DFT results

Compound & System & Functional & Remark & Al 2p3/2 chemical shift referenced to the substrate's own Al 2p3/2 line [eV] \\
\hline
clean α-Al2O3(0001) surface & surface Al atom (bonded to 3 O, and to F of the adsorbate; 0.7 Å above the adsorbate-free surface's top heavy atom) beside reacted NF3 (split into NO (with O from the slab, with no bond to the surface) and 3 × F (on Al)), coverage 0.73 per nm² & PBEsol ΔSCF on r2SCAN+rVV10 geometries & its lab check passed, but had no case like this; other products may be lower & 0.31 \\